| formula | symmetry | system | method | remark | result |
|---|---|---|---|---|---|
| diamond cubic Si | Fd-3m | substitutional Sc impurity, spin-polarized, total moment 0 μB at charge state +1 and 1 μB at charge state 0, not the lowest-energy structure but a metastable one at charge state +1 | r2SCAN | one charge would lose its carrier to a band; other motions may carry the capture; such barriers missed their lab check, and real ones can be far lower | Marcus-theory energy barrier to electron capture, initial charge +1 0.98 eV |
| gas-phase reaction SiCl3(CH2CH2CH3) + Si(O)(OSiH3)3 → SiCl3(CH2CH2CH2) + Si(OH)(OSiH3)3 | - | second reactant: a molecular model of a non-bridging oxygen, which is an Si-O radical; surface modeled: silica | transition-state theory with Eckart tunneling on r2SCAN-D4//ωB97X-D3(BJ) | not checked against measurements; overstated, as the saddle lies below the reactants | base-10 logarithm of the limiting high-pressure rate constant k_∞ in cm³ molecule⁻¹ s⁻¹ at 100 °C -12.9; base-10 logarithm of the limiting high-pressure rate constant k_∞ in cm³ molecule⁻¹ s⁻¹ at 200 °C -13.9; base-10 logarithm of the limiting high-pressure rate constant k_∞ in cm³ molecule⁻¹ s⁻¹ at 300 °C -14.5; base-10 logarithm of the limiting high-pressure rate constant k_∞ in cm³ molecule⁻¹ s⁻¹ at 400 °C -14.9 |
| Si2 Ti1 | Fddd | chemical (antisite) disorder, S_LRO = 0.89, versus 1 for the ordered crystal and 0 for random site occupancy | PBEsol | - | typical Ti–Ti nearest-neighbor distance 3.13 Å; typical interatomic distance from titanium to the closest silicon atom 2.53 Å; typical Si–Si nearest-neighbor distance 2.51 Å |
| dissociative electron attachment to gas-phase ZrCl3(O2CH) forming O2CH⁻ and ZrCl3 | - | - | B2GP-PLYP-D3(BJ)//ωB97X-D3(BJ) | not checked against measurements | E_th (thermochemical, 0 K) 1.87 eV |
| adsorbate-free Cu(111) | - | surface Cu atom (bonded to 9 Cu, and to C of the adsorbate; level with the adsorbate-free surface's top heavy atom; one of 3 alike) beside reacted (3-dimethylaminopropyl)dimethylindium (split into C6H15InN (on Cu) and CH3 (on Cu)), 1.14 nm⁻² coverage | PBEsol ΔSCF on r2SCAN+rVV10 geometries | its lab check passed, but had no case like this; other products may be lower | E_B(Cu 2p3/2) (E_F = 0, calibrated to one experimental line) 932.66 eV; ΔBE(Cu 2p3/2) vs. the substrate peak -0.15 eV |
| monoclinic Ga2O3 | - | substitutional Ni on the Ga site, 4i site, CN = 6 (O), mean d = 2.00 Å | r2SCAN | - | number of unpaired electrons per defect of charge +1 0.0; number of unpaired electrons per defect of charge 0 1; number of unpaired electrons per defect of charge -1 2; local magnetic moment on the Ni atom in charge state 0, within its PAW sphere 0.85 Bohr magnetons; local magnetic moment on the Ni atom in charge state -1, within its PAW sphere 1.67 Bohr magnetons |
| monoclinic ZrO2 | P21/c | substitutional Ru on the Zr site, spin-polarized, total moment 1 μB at charge state -3 and 0 μB at charge state -4, not the lowest-energy structure but a metastable one at charge state -4 | HISS | one charge is never the lowest (negative U); it has rearranged away from the named sites | mass-weighted atomic displacement between the relaxed -3 and -4 charge states 3.37 amu^½ Å; maximum displacement of any atom between the q = -3 and q = -4 geometries 0.30 Å |
| wurtzite Al0.75Sc0.25N:Si with 6.25% cation-site substitution and 2.08% of cation sites vacant for charge compensation | - | relaxed lattice parameters and positions (zero stress), one Al32Sc12Si3N48 SQS, no configurational averaging | r2SCAN | not checked against measurements | a-axis length 3.216 Å; lattice constant c 5.006 Å |
| adsorbate-free Ta(110) | - | reaction RuCp2 → Ru(C5H5)* + C5H5* (dissociative adsorption), 1.23 nm² simulation cell | RPBE//r2SCAN+rVV10 | r2SCAN+rVV10 missed its lab check on barriers; a higher saddle may lie on the way; the saddle covers only a later part of the step | E_a from an intermediate 0.22 eV; apparent activation energy (TS relative to the separated reactants) -0.75 eV; barrier for the reverse reaction 1.74 eV |
| Ge (Fd-3m) with Tl on 3.12% of the Ge sites (1.4×10²¹ cm⁻³) | - | periodic array of neutral dopants, at the undoped r2SCAN lattice, no spin-orbit coupling, conduction band edge taken at L | LAK on r2SCAN geometries | not checked against measurements | doping-induced valence band edge shift (aligned at the host cores) 0.297 eV; unfolded spectral weight of the valence band maximum 86 %; VBM weight on Tl 7.2 %; doping-induced conduction band edge shift (aligned at the host cores) 0.095 eV; spectral weight retained by the conduction band edge 91 %; thallium character of the conduction band edge 1.9 % |
| tetragonal P42/nmc HfO2 with Sc substituting 6.25% of the cation sites and charge-compensating vacancies on 1.56% of the O sites | - | epitaxially strained to the (001) plane of the polar phase at -3% biaxial strain, in its own lowest-energy orientation, single Hf30Sc2O63 SQS | HSE06 on r2SCAN+rVV10 geometries | the same calculation in r2SCAN+rVV10 missed its lab check | energy difference from the polar Pca2_1 film, E − E_film(Pca2_1) 14.5 meV per formula unit |
| clean Ge(001) 2×1 | - | reaction SiH4(g) → SiH3* + H* (dissociative adsorption) at the two atoms of one dimer (bare Ge and bare Ge), 2.56 nm² simulation cell | transition-state theory on RPBE//r2SCAN+rVV10 | r2SCAN+rVV10 missed its lab check on barriers | log10 of the reaction rate per free site in s⁻¹ from the gas at 1 Torr and 300 °C -3.7; log10 of the reaction rate per free site in s⁻¹ from the gas at 1 Torr and 400 °C -2.7; log10 of the reaction rate per free site in s⁻¹ from the gas at 1 Torr and 500 °C -1.9 |
| amorphous sp²-BN | - | one HF molecule, energetically preferred site in one glass model, centered 2.66 Å from the nearest atom of the unperturbed network, closest approach H–N at 1.68 Å, guest at rest | r2SCAN+rVV10 | the glass is a bond-switching model; for the intact gas, which may also react with the glass | atoms-in-molecules (AIM) net molecular charge -0.09 e; bond length of the molecule 0.977 Å; maximum host-atom displacement 0.06 Å; strain energy E_strain of the host glass 0.06 eV |
| amorphous In2O3 | - | O atom (bonded to 3 In at 2.10 to 2.12 Å), defect-free, quenched sample 4 | r2SCAN with semicore states | such values missed their lab check; a learned potential made the glass | ¹⁷O quadrupolar coupling constant C_Q 4.88 MHz |
| gas-phase reaction HfI4 + Si(OH)3(Si(OH)3) → Hf(Si(OH)3)I3 + SiI(OH)3 | - | second reactant: a molecular model of an oxygen vacancy, which is an Si-Si bond; surface modeled: silica | PBE0-D3(BJ)//ωB97X-D3(BJ) | not checked against measurements; the pair has a much lower bound form, so the molecule may stay on the site instead; the new group bends back onto the metal, which a surface may not allow | Δ_rH(298 K) 85.5 kJ/mol |
| amorphous HfO2 with 6.7 OH/nm² | - | reaction C4H12NSi* + H2 → C4H13NSi + H* at a full inhibitor layer of bis(dimethylamino)dimethylsilane (bound by SiMe2(NMe2)2 + H* → SiC4H12N* + C2H7N; 1.7 per nm²), 1.19 nm² periodic slab model | HSE06-D3(BJ)//r2SCAN+rVV10 | r2SCAN+rVV10 missed its lab check on layers' densities and losses; one patch of a glass that a learned potential made | reaction energy including product desorption, relative to the separated reactants 2.04 eV |
| substitutional nitrogen impurity (N_O) in amorphous InGaZnO4 prepared by melt quenching at 3 K/ps | - | O site with bonds of 1.85 Å to Ga, 1.96 Å to Zn, and 2.16 and 2.38 Å to In before substitution | r2SCAN | a learned potential made the glass; not checked against measurements, and a related check on crystals missed; one site in one model | (1+/1−) charge transition level above the VBM 0.30 eV |
| polar orthorhombic (Pca21) ZrO2 with Si on 6.25% of the cation sites | - | stress-free, one quasi-random Zr30Si2O64 cell, single domain, axis 1 the long one and 3 along the polarization as counted from fluorite | PBEsol | not checked against measurements | substrate-clamped piezoelectric response d33,f along c -4.53 pm/V |
| [AlMe2Cl]2 adsorbed on hydroxylated α-Al2O3(0001), with 15.3 bridging OH per nm² | - | associative (non-dissociative) adsorption at 0.73 nm⁻² | ωB97M-V//r2SCAN+rVV10 | not checked against measurements; partly dissociated, with a bond stretched by over 18% | adsorption energy E_ads (negative = exothermic) -1.67 eV |
| CoSi2(111) (bare, Si-Co-Si termination) | - | C atom (bonded to 3 H and C; one of 4 alike) of intact adsorbed Hf(NEtMe)4, 0.91 nm⁻² coverage | PBEsol ΔSCF on r2SCAN+rVV10 geometries | its lab check passed, but had no case like this; the hole is probably overscreened in this small cell | E_B(C 1s) (E_F = 0, calibrated to one experimental line) 285.40 eV |
| gaseous Mo(NtBu)F2⁻ | - | anion of: (tert-butylimido)difluoromolybdenum | ωB97M-V//ωB97X-D3(BJ) | - | multiplicity of the electronic ground state 2 |
| decomposition of surface-bound CH3OH to surface-bound CH3O and H on Rh(111) with 6.0 coadsorbed CO per nm² | - | periodic surface cell of 1.01 square nanometres | r2SCAN+rVV10//rev-vdW-DF2 | not checked against measurements; the slab's lower magnetic state isn't used | reaction energy for separately adsorbed reactants and products -0.04 eV |
| F at the coincidence interface of Ir(111) with two sheets of graphene | - | one solute atom per 0.83 nm², matched at 13:16 surface cells, rotated by 13.9°, graphene strained by -0.5% and -0.5% | rev-vdW-DF2 | the same calculation in r2SCAN missed its lab check; an idealized interface, with no sites tried inside the graphene | Rice-Wang strengthening energy per solute atom (negative if embrittling) with the solute on the graphene fracture surface 0.94 eV |
| Ti(CH3NCH2)(N(CH3)2)2Cp adsorbed on Al-terminated Al3Ti(110) | - | - | optB88-vdW//rev-vdW-DF2 | the same calculation in rev-vdW-DF2 missed its lab check | reaction energy to form it from solid titanium and gaseous CH4, NH3 and H2 8.31 eV |
| Ba + Ir system (two neutral atoms in free space) | - | lowest-lying state found, measured from the free-atom dissociation limit | scalar-relativistic MP2 | not checked against measurements; lacks spin-orbit coupling, which matters here | interatomic potential at 1.2 Å 128.9 eV; interatomic potential at 1.3 Å 79.34 eV; interatomic potential at 1.4 Å 47.92 eV; interatomic potential at 1.5 Å 27.80 eV; interatomic potential at 1.6 Å 14.89 eV; interatomic potential at 2.2 Å -4.374 eV |
| gas-phase reaction GaCl2(Me-amd) → GaCl2 + Me-amd | - | Me-amd: N,N'-dimethylacetamidinato | r2SCAN-D4//PBE0-D3(BJ) | not checked against measurements | bond dissociation enthalpy at 298 K 376.5 kJ/mol |
| amorphous In-Ga-Zn oxide (In:Ga:Zn = 3:1:2) | - | Zn atom (neighbours O at 1.87, 1.97, 1.98 and 2.01 Å; nearest metal Zn at 2.85 Å), defect-free, quenched sample 5 | r2SCAN ΔSCF | not checked against measurements; a learned potential made the glass | Zn 2p BE shift vs. mean Zn BE of the defect-free film 0.01 eV |
| D0a TaNi3 | - | cell edges ordered a < c < b | r2SCAN + Boltzmann transport with electron-phonon scattering | this method missed its lab check | ρ_a(295 K), phonon-limited 18.1 uOhm cm; b-axis phonon-limited resistivity at 295 K 16.6 uOhm cm; c-axis phonon-limited resistivity at 295 K 41.9 uOhm cm; electron-phonon resistivity ρ_e-ph at 295 K (inverse of the orientationally averaged conductivity) 21.5 uOhm cm; phonon-limited electron mean free path at 295 K, calculated as ρλ divided by the phonon-limited resistivity 6.22 nm |
| amorphous SiO2 with 4.1 OH/nm² | - | reaction O-H* + Hf(MeCp)2Me(OMe) → O-Hf(MeCp)2(OMe)* + CH4 (Hf(MeCp)2Me(OMe) = methoxo(methyl)bis(methylcyclopentadienyl)hafnium) at a full inhibitor layer of (dimethylamino)trimethylsilane (bound by SiMe3(NMe2) + H* → SiC3H9* + C2H7N; 2.8 per nm²), less one molecule per cell,, lateral cell area 1.45 nm², under 10 Pa of gas | transition-state theory on rev-vdW-DF2//r2SCAN+rVV10 | not checked against measurements; one patch of a glass that a learned potential made; the slab has a lower form; with estimated vibrations | log10 of the net rate per site in s⁻¹ at 150 °C, for this reaction in the absence of competing ones -10.4; log10 of the net rate per site in s⁻¹ at 250 °C, for this reaction in the absence of competing ones -9.2; log10 of the net rate per site in s⁻¹ at 350 °C, for this reaction in the absence of competing ones -8.3 |
| YAG (Y3Al5O12) | - | substitutional Na on the Y site | r2SCAN with HSE06 band edges + a polaron self-interaction correction | - | 0–0 transition energy for electron capture starting from charge state -1 4.16 eV; Franck–Condon relaxation energy on electron trapping by the -1 charge state 1.26 eV; average phonon energy ⟨ħω⟩ for electron trapping at a defect of charge -1 67 meV; Huang–Rhys factor (lower bound) for electron capture in the -1 charge state 18.8; classical ΔE_b for nonradiative electron capture at charge -1 1.67 eV; emission FWHM at room temperature for electron capture in charge state -1 0.74 eV |
| hexagonal wurtzite GaN with a cation-site Be fraction of 8.33% and an anion-site O fraction of 8.33% | - | zero stress, single Ga44Be4N44O4 SQS, monodomain state | HSE06 | the same calculation in r2SCAN+rVV10 missed its lab check | piezoelectric charge constant d33 2.8 pm/V; piezoelectric charge constant d31 -0.6 pm/V; piezoelectric charge constant d15 -1.4 pm/V; substrate-clamped piezoelectric response d33,f along c 2.58 pm/V |
| gaseous GaMe2(NiPr2) | - | name: (diisopropylamido)dimethylgallium | B2GP-PLYP-D3(BJ)//ωB97X-D3(BJ) | not checked against measurements; the ion is at best metastable | adiabatic EA -0.27 eV; first VDE of the corresponding monoanion 0.53 eV |